Computed values

formula & space group & case & method & remark & result \\
\hline
a Ge vacancy near the interface of HfO2/SiO2 on Si0.75Ge0.25(001) strained to Si & - & 4.5 Å into the Si0.75Ge0.25 from interface 4, the lower (001) face of Si0.75Ge0.25 against SiO2, at a site bonded to 1 Ge + 3 Si, Fermi level at the VBM of Si0.75Ge0.25, against Ge & r2SCAN & one site in one model; a nearby site is lower; a lower state of another sort isn't counted; not converged with the cell's size; not checked against measurements & formation energy (charge +1) 3.60 eV; formation energy (charge -1) 3.76 eV; formation energy (charge -2) 4.19 eV \\
hydroxylated α-cristobalite SiO₂(101) (single silanols, 4.9 OH/nm²) & - & gain peak (mostly the O-H stretch of OH bonded to Hf and Si) in the infrared difference spectrum (after less before, reacting groups only, field normal to the surface, 20 cm-1 line width) of the step O-HfBr3* + H2O → O-HfBr2(OH)* + HBr (earlier: HfBr4 binds at O-H and loses Br as HBr), 1.6 nm² supercell & r2SCAN+rVV10 & not checked against measurements; the product may have lower forms & infrared intensity gained (per cell, as that of one line of the same height) 1.4 km/mol \\
an O vacancy near the interface of SiO2 on Si0.5Ge0.5(001) strained to Si & - & 5.7 Å into the amorphous SiO2 from interface 1, total charge 0, reaction: Si-Si + HF → Si-F + H-Si & RPBE & one path at one site in one model; not checked against measurements & energy of the transition state relative to the neutral site alone and HF in the gas 1.88 eV; energy of the final state relative to the neutral site alone and HF in the gas -1.16 eV \\
rutile SnO₂ & P4₂/mnm & Ni substitutional on Sn, total spin moment of 3 μB in the -1 charge state and 2 μB in the -2 charge state & HISS & the spin is unsure & mass-weighted displacement ΔQ between the charge states (-1/-2) 1.11 amu^½ Å; largest displacement of an atom between the charge states (-1/-2) 0.09 Å \\
bare wurtzite ZnO(101̄0) surface & - & Si atom (in H4Si2; bonded to 2 H and Si, and to O of the surface; one of 2 alike) of reacted Si2H6 (split into H4Si2 (on O and Zn) and 2 × H (on Zn)), surface concentration Γ = 0.75 nm⁻² & r2SCAN+rVV10 & other products may be lower & shortest bond length Si-H 1.48 Å; longest bond length Si-H 1.54 Å; bond length Si-Si 2.38 Å; bond length Si-O (to the surface) 1.66 Å; height above the adsorbate-free surface's top heavy atom 1.5 Å \\
reaction Hf(CH3O)(MeCp)2(CH3)* → Hf(CH3O)(MeCp)2* + CH3* on Hf/N-terminated HfN(100) & - & - & r2SCAN+rVV10//rev-vdW-DF2 & this method puts whole depositions too far uphill & reaction energy (each species adsorbed separately) -0.28 eV \\
aqueous cleavage of the Si-O bond of Si(OH)2F-OH by two HF & - & 3 extra explicit H2O, [preassociated etchant] = 1 M, associative alternative to the lowest-energy path found & LC-ωPBE-D3(BJ)/SMD//B3LYP-D4 & this method missed its lab check & Gibbs energy barrier at 25 °C (largest rise from the reactants or any minimum reached first) 50.4 kJ/mol \\
C₂H₅ on PF₃-precovered Mo(110) (3.6 PF₃/nm²) & - & 1.12 nm² surface supercell & rev-vdW-DF2 & - & shortest bond from adsorbate C to surface Mo 2.25 Å; shortest bond from adsorbate H to surface Mo 2.03 Å; longest C-H bond length within the adsorbate 1.17 Å; C-C bond length within the adsorbate 1.52 Å \\
MoP & P6̄m2 & Ta interstitial & optB86b-vdW on r2SCAN geometries & not checked against measurements; it pushes an atom of Mo off its site & solution energy (against bulk Ta) 6.82 eV \\
NbN & P6̄m2 & vacancy-assisted Ge migration, at a Nb lattice site with a paired Nb vacancy, rich limits bounded by the pure elements or by spontaneously forming vacancies, no competing compounds included & PBEsol on r2SCAN geometries & the same calculation in r2SCAN missed its lab check; diffusion in real samples may be far faster & activation energy of diffusion with equilibrium vacancies (Nb-rich) 5.99 eV; activation energy of diffusion with equilibrium vacancies (N-rich) 3.32 eV \\
β-Si₃N₄ & - & defect pair of a P substitutional on Si and a P substitutional on Si, net magnetization 1 μB (q = +1), 0 μB (q = 0), metastable geometry for q = 0 & r2SCAN & one charge is never the lowest (negative U) & mass-weighted displacement ΔQ between the charge states (+1/0) 2.64 amu^½ Å; largest displacement of an atom between the charge states (+1/0) 0.54 Å \\
isolated slab with 6 metal-atom layers built from bulk ferroelectric Pca21 Hf₀.₅Zr₀.₅O₂ in the (010) orientation & - & polar axis c, Hf and Zr in alternate planes, 2×1 cell, bare, doped with 1 Ti for Hf per 53 Å² cell, dopants in the outermost cation layer & r2SCAN+rVV10 & not checked against measurements & solution energy (taking up rutile TiO2 and giving off monoclinic HfO2) -0.628 eV per Ti; change on doping in the vacuum-level step (face near the dopants minus far face) -0.18 eV \\